First-principles data

Y₄Si₃Ge₅ (space group #5) by rev-vdW-DF2 (remark: doubtful: it includes the strain energy of another functional's geometry) -> energy relative to the composition-weighted average of YSi₂ and YGe₂ in their I41/amd forms 26.54 meV/atom